{"compound": "Ag₃InAl₂Se₆", "space_group": "I4̄, tetragonal", "method": "r²SCAN", "calculated smallest direct gap [eV]": 1.236}
{"compound": "Ba₂PH", "space_group": "P4/nmm, tetragonal", "system": "with the lattice vectors of Ba₂AsH", "method": "evGW0@r²SCAN", "calculated smallest direct gap [eV]": 1.579}
{"compound": "GaLuO₃", "space_group": "R3m, rhombohedral", "method": "HSE06@PBE", "calculated smallest direct gap [eV]": 2.867}
{"compound": "ScCuOS", "space_group": "R3̄m, rhombohedral", "method": "LDA+U", "calculated smallest direct gap [eV]": 1.894}
{"compound": "Ti₂NbVO₈F₂", "space_group": "Cm, monoclinic", "system": "with the lattice vectors of Zr₂NbVO₈F₂", "method": "HSE12s", "calculated smallest direct gap [eV]": 4.164}
{"compound": "silver thioarsenate (Ag₃AsS₄)", "space_group": "I4̄2m, tetragonal", "method": "HSE06", "calculated smallest direct gap [eV]": 1.559}
{"compound": "C4H8N10O8", "space_group": "P-1", "system": "at 4.5 GPa", "method": "TASK", "calculated smallest direct gap [eV]": 3.113}
{"compound": "C₂H₂BClF₃N", "space_group": "P1̄, triclinic", "system": "1.5 GPa", "method": "rVV10", "calculated smallest direct gap [eV]": 4.347}